GGA-PBEsol gives Sn₂Si₃CGe₄ in R3m, No. 160 a unit-cell edge length a of 3.917 Å, a c of 48.90 Å, a mass density of 4.785 g cm⁻³ and an average nearest-neighbor distance ⟨d_NN⟩ of 2.370 Å.
GGA-PBE gives YSc₂In₂N₅ in R3̄m, No. 166 a unit-cell edge length a of 3.331 Å, a c of 39.83 Å, a mass density of 6.228 g cm⁻³, an average nearest-neighbor distance ⟨d_NN⟩ of 2.324 Å, a shortest N–neighbor distance in the first coordination shell of 2.282 Å and a maximum first-shell N–neighbour separation r_max of 2.369 Å.
GGA-PBE gives YLuAl₂O₆ in P3̄m1, No. 164 a unit-cell edge length a of 3.418 Å, a c of 11.48 Å, a mass density of 5.914 g cm⁻³, an average nearest-neighbor distance ⟨d_NN⟩ of 1.938 Å, a shortest O–neighbor distance in the first coordination shell of 1.827 Å and a maximum first-shell O–neighbour separation r_max of 1.974 Å.
r²SCAN gives Mg₂YNbO₆ in Cc, No. 9 a unit-cell edge length a of 11.53 Å, a unit-cell parameter b of 7.910 Å, a c of 6.095 Å, a mass density of 4.187 g cm⁻³, an average nearest-neighbor distance ⟨d_NN⟩ of 1.961 Å and an angle β between the conventional lattice vectors a and c of 111.3 deg.